Computed values

Within r2SCAN+SOC, In(Cu) in L12 AuCu₃ (Pm-3m, No. 221) (8.33% In doping) is found to have a density of states within about 0.4 eV of the Fermi level of 0.301 states/eV per atom.

Within PET-OMAD-S (machine-learned potential), rhombohedral Al2 In3 P4 Sb1 (R3m, No. 160) is found to have a shear modulus (Hill average) of 30.46 GPa, a Young's modulus (Hill average) of 78.70 GPa, an elastic constant C11 of 108.1 GPa, an elastic constant C12 of 41.94 GPa, an elastic constant C13 of 36.32 GPa and an elastic constant C33 of 121.6 GPa.

Neutral V(Co) (site 2 of 2) in hexagonal Co6 Nb1 W1 (P-6m2, No. 187) (24-atom simulation cell, with respect to the elemental phases) was studied in r2SCAN meta-GGA (remark: doubtful: it includes the strain energy of another functional's geometry), where its formation energy equals 1.15 eV.

the (110) tetragonal La1 Mg1 Si2 surface (I4₁/amd, No. 141) (4.5 Å thick) was studied in HSE06 hybrid DFT (remark: doubtful: it includes the strain energy of another functional's geometry), where its surface energy equals 1.07 J/m2.

the (010) monoclinic Pb4 Se4 Sn1 Te1 surface (Cm, No. 8) (6.5 Å thick) was studied in GGA-PBEsol, where its electron affinity equals 4.07 eV.

the (110) tetragonal Pt1 Ta1 surface (P4/mmm, No. 123) (17.8 Å thick) was studied in r2SCAN meta-GGA, where its surface energy equals 2.76 J/m2.

Within HSE06 hybrid DFT, neutral Ni(Co) (next to 7 Co and 5 Ni) in hexagonal Co4 Ni3 (P6₃/m, No. 176) (28-atom supercell, Ni-rich conditions) (remark: doubtful: it includes the strain energy of another functional's geometry) is found to have a formation energy of -0.88 eV.

Within r2SCAN meta-GGA, monoclinic Au2 La3 Si4 (C2/m, No. 12) is found to have a formation energy of -0.93 eV/atom.

Within HSE06 hybrid DFT, the (100) orthorhombic Al4 As4 Ga1 P1 surface (Imm2, No. 44) (8.0 Å thick) is found to have a calculated band gap of 1.90 eV.

Within HSEsol, the (11-20) hexagonal K1 Sb1 Zn1 surface (P-6m2, No. 187) (11.2 Å thick) is found to have an ionization potential of 3.99 eV.

In(Sn) (site 2 of 4) in monoclinic Ge5 Si1 Sn4 (Cm, No. 8) (sublattice concentration 1/12) was studied in GGA-PBEsol, where its substitution energy equals 0.22 eV.

Sn substituting for Ni in L12 MnNi3 (Pm-3m) (1 in 24) was studied in GAM (remark: doubtful: it includes the strain energy of another functional's geometry), where its substitution energy equals -0.77 eV.

An ultrathin sheet of trigonal Ge1 Te1 (P3m1, No. 156) (layer count 3) was studied in HSE03+SOC (remark: doubtful: this k-mesh is coarse for a metal), where its ionization potential equals 4.81 eV.

Within r2SCAN meta-GGA, K(Ba) in orthorhombic Ba1 O6 Pb1 Sn2 (Pmm2, No. 25) (sublattice concentration 1/4) is found to have a lattice constant a of 4.114 Å, a lattice constant b of 8.208 Å, a lattice constant c of 4.111 Å, a mean distance from the doped site to its 12 nearest neighbours of 2.964 Å and a change in volume per atom of -0.335 %.

Within r2SCAN meta-GGA, tetragonal Ag3 Au12 Pd1 (P4/mmm, No. 123) is found to have a density of states within about 0.4 eV of the Fermi level of 0.294 states/eV per atom.

Within GGA-PBEsol, orthorhombic N1 Si1 Zr3 (Cmcm, No. 63) is found to have an elastic Debye temperature of 517.3 K.

A neutral N interstitial in Y3PdZn2 (P4/mmm) (24-atom cell, from the pure elements) was studied in SevenNet-0 (machine-learned potential), where its formation energy equals -1.70 eV.

Within HSE06+D3, an ultrathin sheet of rhombohedral P2 S6 Ti1 (R3, No. 146) (layer count 2) is found to have a calculated smallest direct gap of 2.370 eV and a hole mass (harmonic mean over directions) of 1.304 m_e.

tetragonal La2 Sr1 (I4/mmm, No. 139) was studied in MACE-MPA-0 (machine-learned potential), where its elastic constant C44 equals 17.39 GPa, its Poisson's ratio (Hill average) equals 0.225, its longitudinal speed of sound in a polycrystal equals 3.003 km/s, its transverse speed of sound in a polycrystal equals 1.789 km/s and its elastic Debye temperature equals 169.7 K.

Within rMS-RPBEl, the (101) surface of Au2Cu3 (I4/mmm) (9.0 Å film) (remark: doubtful: it includes the strain energy of another functional's geometry) is found to have a surface energy of 1.35 J/m2. In experiments on Cu0.6Au0.4 (alloy), the mean surface energy is 0.93 J/m² (1123 K).

Within MGGAC, the (110) surface of Y3Au2Zn (P4/mmm) (12.6 Å film) is found to have a work function of 3.54 eV.

Fe substituting for Co in MnCo2Al (Fm-3m) (1 in 16) was studied in GGA-PBEsol (remark: doubtful), where its lattice constant a equals 5.625 Å, its mean distance from the doped site to its 8 nearest neighbours equals 2.443 Å and its change in volume per atom equals 0.021 %.

Within HSE06+D3(BJ), monoclinic Hf1 S2 Se3 Te1 Zr2 (Cm, No. 8) (remark: doubtful: it includes the strain energy of another functional's geometry) is found to have an energy of mixing from HfZr2S2Se4 and HfZr2S2Te4 in the Cm structure of 5.004 meV/atom.

Within DFT-LDA, Ti₂GaC MAX phase (P6₃/mmc, No. 194) is found to have a density of states within about 0.4 eV of the Fermi level of 0.380 states/eV per atom.